formula	symmetry	theory	compression modulus [GPa]
PtFe2Ni5	Cmmm, orthorhombic	PET-OMat-S (machine-learned potential)	167